Computed values

- cobalt palladium silicide (CoPd5Si3) (Amm2): r²SCAN (remark: the magnetic order is undecided) max. atomic moment 1.63 μB, energy advantage of parallel spin alignment over the best alternative arrangement -4 meV per magnetic atom
- VIn6Fe3Zn2O18 (P-62m): r²SCAN+U E_f -1.9 eV atom⁻¹
- gallium tantalum oxide (Ga2TaO5) (Pc): r²SCAN E_f -2.4 eV atom⁻¹
- bismuth vanadium oxide (BiV2O5) (P21/c): r²SCAN+U ρ 6.71 g/cm³, formation energy ΔE_cp relative to the most competing phases 2 meV/atom